Task: estimate the DFT-HSE06 result for ordered PbS0.2Se0.6Te0.2 (space group R3m, no. 160) (remark: doubtful: it includes the strain energy of another functional's geometry).
Answer: formation energy from the elements -0.56 eV atom⁻¹

Task: estimate the OFR2 result for La2Au (space group Fm-3m, no. 225).
Answer: formation energy from the elements -0.41 eV atom⁻¹

Q: What does optB86b-vdW give for Ba2SrCaAu (space group P4/mmm, no. 123) (remark: doubtful: it includes the strain energy of another functional's geometry)?
A: The formation energy from the elements is -0.30 eV atom⁻¹.

Task: estimate the r2SCAN+SOC result for Rb2PdF5 (space group P4/mmm, no. 123).
Answer: formation energy from the elements -2.35 eV atom⁻¹

Q: What does DFT (LDA) give for SrCaMgP2 (space group Cmc21, no. 36)?
A: The formation energy from the elements is -1.15 eV atom⁻¹.

Q: What does r2SCAN-L give for Mo2CrS2Se4 (space group P3m1, no. 156) (remark: not the ground state; doubtful: it includes the strain energy of another functional's geometry)?
A: The formation energy from the elements is -0.67 eV atom⁻¹.

Task: estimate the DFT-r2SCAN result for ordered Cd0.5Zn0.5S0.75Se0.25 (space group P3m1, no. 156).
Answer: formation energy from the elements -0.84 eV atom⁻¹

Task: estimate the DFT (LDA) result for Fe5Sn (space group P-3m1, no. 164) (remark: doubtful: it includes the strain energy of another functional's geometry).
Answer: formation energy from the elements 0.14 eV atom⁻¹

Q: What does PET-OMat-S (machine-learned potential) give for Ti2WRu (space group Fm-3m, no. 225)?
A: The formation energy from the elements is -0.28 eV atom⁻¹.

Task: estimate the PET-MAD-S 1.6 (machine-learned potential) result for AuAlSe2 (space group I-42d, no. 122).
Answer: formation energy from the elements -0.56 eV atom⁻¹

Task: estimate the SevenNet-l3i5 (machine-learned potential) result for MgIrP (space group P-6m2, no. 187).
Answer: formation energy from the elements -0.40 eV atom⁻¹

Task: estimate the SevenNet-l3i5+D3(BJ) (machine-learned potential) result for ordered Sr0.5Ca0.5BiO3 (space group R3, no. 146).
Answer: formation energy from the elements -1.95 eV atom⁻¹